According to r2SCAN meta-GGA, Li3Pd4Bi (Pmma) has a ΔH_f of -0.4 eV/atom.
At the r2SCAN meta-GGA level, the (011) surface of ScCuAl (Amm2) shows an E_surf of 1.5 J/m^2.
According to r2SCAN meta-GGA, Ag2HgGeO4 (Fmm2) has a D_calc of 7.50 g/cm^3, an energy relative to competing phases of 70 meV/atom and an electronic density of states at the Fermi level N(E_F) of 0.05 per eV per atom.
At the r2SCAN+rVV10 level, Sc2TeS2 (Immm) shows a volume per atom of 25 Å³ per atom.
At the r2SCAN+U+rVV10 level, YMoO3 (Pnma) shows a volume per atom of 12 Å³ per atom.
At the r2SCAN meta-GGA level, the (4 1 1) surface plane of Rh8Pd (I4/mmm) shows an E_surf of 2.4 J/m^2.
According to r2SCAN meta-GGA, the (1 1 -3) surface plane of Ba3RuO6 (P21/c) has an electron work function of 4.6 eV.
At the r2SCAN meta-GGA level, Cu4ZrSe4 (I-42m) (remark: the crystal is unstable) shows an energy cost of selenium loss to the elemental solid of 0.00 eV per Se atom.
At the GGA-PBEsol level, the (1 1 0) surface plane of Th3B2C3 (P2/m) shows an E_surf of 1.2 J/m^2.
At the HSE06 hybrid DFT level, Ca5VO6 (C2/m) shows a volume per atom of 13 Å³ per atom.
According to r2SCAN+rVV10, the (110) surface of Ca2Sb (I4/mmm) has an E_surf of 0.7 J/m^2.
According to r2SCAN+rVV10, Zn2TeSe (R3m) has a volume per atom of 25 Å³ per atom.
According to r2SCAN meta-GGA, Y2SiTe (R-3m) has a volume per atom of 28 Å³ per atom.
At the r2SCAN meta-GGA level, BaPtH6 (R-3m) shows a shear modulus μ of 21 GPa and a Young's modulus of 53 GPa.
At the r2SCAN meta-GGA level, Y5Ir3 (P63/mcm) shows a magnetic moment per atom of 0.0 μB/atom.
According to r2SCAN meta-GGA, Y2MoO6 (P212121) has a ΔH_f of -3.2 eV/atom.
At the r2SCAN meta-GGA level, the (321) surface of Sc2Co (I4/mcm) shows an electron work function of 3.0 eV.
According to r2SCAN+U+rVV10, CaMo2O4 (Fd-3m) has a D_calc of 5.19 g/cm^3 and an energy relative to competing phases of 56 meV/atom.
According to r2SCAN meta-GGA, Co8Cu (I4/mmm) has a largest site-resolved magnetic moment of 1.95 μ_B, a magnetization of 1.75 T, an abs((N_↑ − N_↓)/(N_↑ + N_↓)) at E_F of 60 % and an E(lowest non-FM order) − E(FM) of 225 meV per magnetic atom.
At the r2SCAN meta-GGA level, Ca2MnWO6 (R3) shows a bulk modulus of 122 GPa, a shear modulus μ of 55 GPa and a Young's modulus of 144 GPa.
According to r2SCAN meta-GGA, MgBeTe2 (Pna21) has a volume per atom of 28 Å³ per atom.
At the the RPA on the volume (on r2SCAN's orbitals) level, MgGaF5 (C2221) shows a V_RPA of 10.96 Å³ per atom.
According to derived from diffusion Monte Carlo on cohesion (with LDA's fixed nodes) and from the RPA on formation and cohesion (on r2SCAN's orbitals), Ba2AsCl (R-3m) has an amount by which the random phase approximation underestimates the cohesive energy of 0.18 eV/atom.
According to r2SCAN meta-GGA, Fe4Zn5 (I4/mmm) has a shear modulus μ of 50 GPa and a Young's modulus of 132 GPa.
At the r2SCAN+U level, LiFe2F6 (P42nm) shows a shear modulus μ of 35 GPa and a Young's modulus of 91 GPa.
At the diffusion Monte Carlo on cohesion (with LDA's fixed nodes, against r2SCAN+rVV10) level, Sr3Si2As4 (C2/c) shows a DMC correction to E_coh of -0.25 eV/atom.
According to r2SCAN meta-GGA, MnCoGa (P3m1) has a shear modulus μ of 65 GPa and a Young's modulus of 167 GPa.
At the HSE06 hybrid DFT level, In2BiP (I-42d) shows a volume per atom of 31 Å³ per atom.
According to r2SCAN meta-GGA, the (10-15) surface plane of SrCa2(CO3)3 (P31c) (remark: may be polar) has an E_surf of 0.7 J/m^2.
At the PBEsol+DMFT at 600 K with a fixed double counting level, RhAl2 (Fd-3m) shows a magnetic-ion character at the poorer band edge in DMFT, set to 0 if gapless or if a wide band determines the gap of 0.00 %.
At the r2SCAN+rVV10 level, the (20-1) surface of β-TeI (C2/m) shows an ionization potential (IP) of 6.0 eV.
According to G0W0 with spin-orbit coupling, Ag2CdSnSe3S (Cm) has a calculated energy gap of 0.7 eV.